When TaNbW6S12Se4 (Imm2) is calculated with SG4 (remark: doubtful: it includes the strain energy of another functional's geometry), the NbW3S6Se2–TaW3S6Se2 mixing energy (P-6m2 endmembers as reference) is -0.137 meV/atom.